Simulation summary

Calculations on Ni replacing Ti in anatase titanium(IV) oxide (charge +2, spin 1, about C2 symmetry, nucleus: Ni with 6 O at 1.84 to 1.86 Å, part of the defect, 1.84 Å from the atom with the most spin) with DD-PBE0 on HSE06 geometries (remark: transition-metal guests' couplings missed their lab check; a lower, rearranged state exists) yield an isotropic component of the nickel-61 hyperfine tensor of 17.5 MHz and a ⁶¹Ni anisotropic hyperfine interaction constant b (A_∥ = a + 2b) of 4.83 MHz.
With transition-state theory on rev-vdW-DF2//r2SCAN+rVV10, we obtain for the reaction H2O → OH* + H* (dissociative adsorption) on clean (110) surface of InAs (lateral cell area of 1.57 nm²) (remark: r2SCAN+rVV10 missed its lab check on barriers) a base-10 logarithm of the per-site rate (s⁻¹, per free site) of barrier crossing from the gas at 1 Torr and 100 °C of -6.3, a base-10 logarithm of the per-site rate (s⁻¹, per free site) of barrier crossing from the gas at 1 Torr and 200 °C of -4.5, a base-10 logarithm of the per-site rate (s⁻¹, per free site) of barrier crossing from the gas at 1 Torr and 300 °C of -3.2, a base-10 logarithm of the per-site rate (s⁻¹, per free site) of barrier crossing from the gas at 1 Torr and 400 °C of -2.3, a log10 of the rate coefficient in s⁻¹ for crossing the barrier out of the adsorbed state at 100 °C of -4.9 and a log10 of the rate coefficient in s⁻¹ for crossing the barrier out of the adsorbed state at 200 °C of -1.1.
With LAK on r2SCAN geometries, we obtain for a Ga atom (bonded to 4 O at 1.85 to 1.88 Å) in amorphous In-Ga-Zn oxide (In:Ga:Zn = 1:4:1) (defect-free, quenched sample 3) (remark: such values missed their lab check; a learned potential made the glass) a C_Q(⁷¹Ga) of 13.7 MHz.
With HISS, we obtain for interstitial O in amorphous In-Zn oxide (In:Zn = 1:1) (at a site where it rests at charge 0 as a peroxide ion, with O bonded to Zn at 1.96 Å, Zn at 2.09 Å, and O bonded to Zn at 2.06 Å, In at 2.13 Å, Fermi level at the conduction band minimum, against ½O2) (remark: a learned potential made the glass; not checked against measurements, and a related check on crystals missed; a single hole may be bound too weakly; one site in one model) a defect formation energy E^f[X^q] for q = -1 of 0.60 eV.
Calculations on Zn replacing Ga in AlGa3P4 (P-43m) (alloy with an ordered atomic arrangement) with HSE06 (remark: not checked against measurements) yield a maximum stable charge state, q_max of 0.00 e and a lowest stable charge state of -1 e.
With HSE06, we obtain for La replacing Hf adjacent to C replacing O in HfO2 (hafnium(IV) oxide) (Pca21) (lowest-energy structure taken separately for each charge) (remark: the supercell may bias an open shell's anisotropy; not checked against measurements) an algebraically smallest eigenvalue of P_ij, the elastic dipole tensor, in the 0 charge state (positive if the crystal expands) of 16.0 eV, an intermediate principal elastic dipole component, charge 0 (sign convention: positive = expansive) of 20.6 eV and a P_1 in the 0 charge state (elastic dipole principal values ordered P_1 ≥ P_2 ≥ P_3, positive for dilatation of the crystal) of 33.6 eV.
Calculations on the gas-phase ligand exchange Hf(N(CH3)2)3Cp + SiH2Cl2 → Hf(N(CH3)2)2CpCl + SiH2ClN(CH3)2 with ωB97X-D3(BJ) yield an entropy of reaction at 298 K and 1 bar of 4.1 J/(mol K) and a zero-point vibrational energy contribution to the heat of reaction of 5.2 kJ/mol.
With RPBE//rev-vdW-DF2, we obtain for CH3 on Co/Si-terminated CoSi(100) with 8.5 preadsorbed Cl atoms/nm² (lateral cell area: 1.17 nm²) (remark: the same calculation in rev-vdW-DF2 missed its lab check on clean surfaces; the surface itself rearranges) a ΔE_ads (negative for stable adsorption) of -0.35 eV and a weakening of adsorption relative to the clean surface (positive if weaker) of 1.43 eV.
Calculations on the reaction HI* → H* + I* on Ru/Si-terminated CsCl-type RuSi(110) precovered with 5.1 I per nm² (lateral cell area: 0.97 nm²) with harmonic transition-state theory on rev-vdW-DF2 (remark: this method missed its lab check on clean surfaces' barriers) yield a log10(k_f/s⁻¹) at 200 °C of 11.4, a log10(k_f/s⁻¹) at 300 °C of 11.7 and a log10(k_f/s⁻¹) at 400 °C of 11.9.
Calculations on the isolated Ni adatom on Hf(0001) at an A step (square microfacet) with transition-state theory on r2SCAN+rVV10 with PBEsol's prefactor (remark: this method missed its lab check on barriers; the program warned about an electronic state; the slab's magnetism may be an artefact) yield an on-terrace surface-diffusion hopping rate per path at 25 °C of 1.2e+08 s⁻¹, an on-terrace surface-diffusion hopping rate per path at 100 °C of 9.4e+08 s⁻¹, an on-terrace surface-diffusion hopping rate per path at 250 °C of 9.6e+09 s⁻¹ and an on-terrace surface-diffusion hopping rate per path at 400 °C of 3.5e+10 s⁻¹.
Calculations on Al(N(CH3)3)* → Al* + N(CH3)3* on Al-terminated NiAl(100) with RPBE//rev-vdW-DF2 (remark: this method puts whole depositions too far uphill) yield a surface reaction energy ΔE, each adsorbate in its own cell of 0.32 eV.
With PBEsol on r2SCAN geometries, we obtain for vacancy-mediated migration of Cd in TiC (titanium(IV) carbide) (Fm-3m) (replacing carbon, with a carbon-site vacancy as its partner) (remark: not checked against measurements) an E_b(solute–vacancy), with E_b > 0 for attraction of 0.13 eV.